Q: What does rVV10 give for triclinic C$_{5}$H$_{4}$N$_{2}$O$_{3}$S$_{2}$ in P$\bar{1}$ (at 1 gigapascals)?
A: The lowest optical phonon at the zone centre (negative if imaginary) is 68.71 cm⁻¹.

Task: estimate the MACE-MPA-0 (machine-learned potential) result for GaAl6NAs6 in Cm.
Answer: lowest optical phonon at the zone centre (negative if imaginary) 68.26 cm⁻¹

Q: What does GFN1-xTB (tight binding) give for Ge9Si in I-4?
A: The lowest optical phonon at the zone centre (negative if imaginary) is 78.49 cm⁻¹.

Task: estimate the SevenNet-0 (machine-learned potential) result for tetragonal CaPbSeS in P4mm.
Answer: lowest optical phonon at the zone centre (negative if imaginary) 31.00 cm⁻¹

Q: What does DFT-PBEsol give for tetragonal Hf$_{6}$RuRh in I4/mmm?
A: The lowest optical phonon at the zone centre (negative if imaginary) is 86.89 cm⁻¹.

Task: estimate the PET-OMat-S (machine-learned potential) result for rhombohedral Sr$_{2}$RhAl in R3m.
Answer: lowest optical phonon at the zone centre (negative if imaginary) 98.94 cm⁻¹

Task: estimate the EAM (force field) result for hexagonal Co$_{4}$PdPt$_{3}$ in P$\bar{6}$m2.
Answer: lowest optical phonon at the zone centre (negative if imaginary) 84.23 cm⁻¹

Q: What does DFT-PBEsol give for orthorhombic NbW$_{5}$Mo in Fmm2?
A: The lowest optical phonon at the zone centre (negative if imaginary) is 51.74 cm⁻¹.

Task: estimate the SevenNet-0 (machine-learned potential) result for V7Rh6 in R-3m.
Answer: lowest optical phonon at the zone centre (negative if imaginary) 47.45 cm⁻¹

Task: estimate the MACE-MPA-0 (machine-learned potential) result for orthorhombic TaV$_{2}$C in Cmcm.
Answer: lowest optical phonon at the zone centre (negative if imaginary) 88.62 cm⁻¹

Q: What does PET-OMat-S (machine-learned potential) give for orthorhombic YCrB$_{4}$ in Cmmm?
A: The lowest optical phonon at the zone centre (negative if imaginary) is 198.9 cm⁻¹.

Task: estimate the SevenNet-0 (machine-learned potential) result for trigonal CaMgZn$_{2}$Al$_{2}$ in P$\bar{3}$m1.
Answer: lowest optical phonon at the zone centre (negative if imaginary) 75.54 cm⁻¹

Task: estimate the MACE-MPA-0 (machine-learned potential) result for trigonal Sc$_{2}$GeS in P3m1.
Answer: lowest optical phonon at the zone centre (negative if imaginary) 79.41 cm⁻¹

Task: estimate the r2SCAN+D3(BJ) result for C2H2N2S in Pnma.
Answer: lowest optical phonon at the zone centre (negative if imaginary) 17.19 cm⁻¹

Q: What does r2SCAN+D3(BJ) give for C6H5N3OS in P21 (at 2 GPa)?
A: The lowest optical phonon at the zone centre (negative if imaginary) is 36.92 cm⁻¹.

Q: What does SevenNet-0 (machine-learned potential) give for trigonal TiMoTaO$_{6}$ in P$\bar{3}$1c?
A: The lowest optical phonon at the zone centre (negative if imaginary) is 31.91 cm⁻¹.